DFT-r2SCAN run on ordered Ba0.5Sr0.25Ca0.25 (P4mm), Cs_Ba center (next to 8 Ba, 4 Ca and 2 Sr), 1/16 substitution finished: a = 4.990 Å, unit-cell edge length c = 9.315 Å, average bond length at the dopant site (14 nearest neighbors) = 4.596 Å, lattice volume change on a per-atom basis = 1.365 %
DFT-HSE06 run on Sr3PbTe4 (P4/mmm) finished: a = 4.700 Å, unit-cell edge length c = 13.34 Å, density = 5.524 g/cm3, avg. NN distance rNN = 3.310 Å, shortest interatomic distance = 3.300 Å
DFT-r2SCAN run on ZrSi2 (C2/c), substitutional vanadium impurity at the Zr site, 1/10 substitution finished: a = 3.665 Å, cell length b = 14.71 Å, unit-cell edge length c = 3.648 Å, average bond length at the dopant site (10 nearest neighbors) = 2.716 Å, lattice volume change on a per-atom basis = -2.139 %
DFT-r2SCAN run on Ca2PdAgP2 (Amm2) finished: a = 8.138 Å, cell length b = 4.183 Å, unit-cell edge length c = 7.208 Å, density = 4.823 g/cm3, avg. NN distance rNN = 2.639 Å, mean nearest-neighbour (NN) distance of silver for a coordination number of 3 = 2.409 Å
DFT-PBEsol run on Ru2Co7Cu7 (P3m1), Ir_Co center (site 5 of 7), dopant: Ir, 14.3% finished: a = 2.561 Å, unit-cell edge length c = 32.77 Å, average bond length at the dopant site (12 nearest neighbors) = 2.609 Å, lattice volume change on a per-atom basis = 2.675 %
DFT-r2SCAN run on NiAu2CuSn2 (Immm) finished: a = 3.961 Å, cell length b = 4.191 Å, unit-cell edge length c = 12.75 Å, density = 11.83 g/cm3, avg. NN distance rNN = 2.678 Å, shortest interatomic distance = 2.625 Å
DFT-r2SCAN run on L10 CoPt (P4/mmm), Mn_Pt center, dopant: Mn, 6.25% finished: a = 2.670 Å, unit-cell edge length c = 3.734 Å, average bond length at the dopant site (12 nearest neighbors) = 2.644 Å, lattice volume change on a per-atom basis = -0.207 %
DFT-PBEsol run on Nb3Mn8In (P3m1) finished: a = 4.749 Å, unit-cell edge length c = 7.856 Å
DFT-r2SCAN run on Ga7Te10 (R32), Zr_Ga center (site 1 of 3), 1/14 substitution finished: a = 14.75 Å, unit-cell edge length c = 18.01 Å, average bond length at the dopant site (4 nearest neighbors) = 2.839 Å, lattice volume change on a per-atom basis = 2.203 %
r2SCAN+rVV10 run on MoOBr4 (I4), N_O center, 1/5 substitution finished: a = 8.842 Å, unit-cell edge length c = 3.952 Å, mean nearest-neighbor distance dNN of the dopant site = 1.667 Å, lattice volume change on a per-atom basis = -0.454 %
DFT-r2SCAN run on CaTiF6 (C2/m) finished: a = 10.09 Å, cell length b = 5.827 Å, unit-cell edge length c = 5.826 Å
DFT-r2SCAN run on ZrS3, Cl_S center (3-fold site) in a sheet, dopant: Cl, 16.7% finished: a = 3.620 Å, cell length b = 5.167 Å, separation of the outermost nuclei along the surface normal = 5.887 Å, mean nearest-neighbor distance dNN of the dopant site = 2.555 Å, per-atom area change ΔA/A0 = -1.184 %